Computed values

r²SCAN predicts that CaMgNi (No. 189) has a Drude plasma energy ħΩ_p of 3.93 eV, an RMS Fermi velocity of 5.48 ×10⁵ m/s, a ρλ of 18.3 ×10⁻¹⁶ Ω m², a lowest Drude plasma frequency of 3.71 eV, a plasma frequency along the direction where it is highest of 4.04 eV and a ρ × λ (best axis) of 17.7 ×10⁻¹⁶ Ω m².

r²SCAN predicts that NbMnP (No. 11) has a Drude plasma energy ħΩ_p of 1.96 eV, an RMS Fermi velocity of 2.10 ×10⁵ m/s, a ρλ of 30.0 ×10⁻¹⁶ Ω m², a lowest Drude plasma frequency of 1.64 eV, a plasma frequency along the direction where it is highest of 2.30 eV and a ρ × λ (best axis) of 22.8 ×10⁻¹⁶ Ω m².

r²SCAN gives Au6InSn (No. 123) a Drude plasma energy ħΩ_p of 6.44 eV, an RMS Fermi velocity of 9.93 ×10⁵ m/s, a ρλ of 12.4 ×10⁻¹⁶ Ω m², a lowest Drude plasma frequency of 5.91 eV, a plasma frequency along the direction where it is highest of 6.70 eV and a ρ × λ (best axis) of 11.6 ×10⁻¹⁶ Ω m².

r²SCAN predicts that UNp2HfN4 (No. 10) has a Drude plasma energy ħΩ_p of 1.85 eV, an RMS Fermi velocity of 2.01 ×10⁵ m/s, a ρλ of 30.7 ×10⁻¹⁶ Ω m², a lowest Drude plasma frequency of 1.64 eV, a plasma frequency along the direction where it is highest of 2.13 eV and a ρ × λ (best axis) of 25.1 ×10⁻¹⁶ Ω m².

r²SCAN predicts that YPt2Zn3 (P6/mmm) has a Drude plasma energy ħΩ_p of 6.25 eV, an RMS Fermi velocity of 7.57 ×10⁵ m/s, a ρλ of 10.3 ×10⁻¹⁶ Ω m², a lowest Drude plasma frequency of 5.14 eV, a plasma frequency along the direction where it is highest of 8.01 eV and a ρ × λ (best axis) of 6.92 ×10⁻¹⁶ Ω m².

r²SCAN predicts that Sc5TiAl6 (No. 71) has a Drude plasma energy ħΩ_p of 2.01 eV, an RMS Fermi velocity of 2.56 ×10⁵ m/s, a ρλ of 35.3 ×10⁻¹⁶ Ω m², a lowest Drude plasma frequency of 1.90 eV, a plasma frequency along the direction where it is highest of 2.09 eV and a ρ × λ (best axis) of 33.1 ×10⁻¹⁶ Ω m².

r²SCAN predicts that Nb10C7 (No. 12) has a Drude plasma energy ħΩ_p of 2.33 eV, an RMS Fermi velocity of 2.92 ×10⁵ m/s, a ρλ of 28.4 ×10⁻¹⁶ Ω m², a lowest Drude plasma frequency of 2.20 eV, a plasma frequency along the direction where it is highest of 2.55 eV and a ρ × λ (best axis) of 24.9 ×10⁻¹⁶ Ω m².

r²SCAN predicts that Sr2AgGa3Sn4 (P-4m2) has a Drude plasma energy ħΩ_p of 4.94 eV, an RMS Fermi velocity of 9.38 ×10⁵ m/s, a ρλ of 20.6 ×10⁻¹⁶ Ω m², a lowest Drude plasma frequency of 1.68 eV, a plasma frequency along the direction where it is highest of 5.93 eV and a ρ × λ (best axis) of 14.6 ×10⁻¹⁶ Ω m².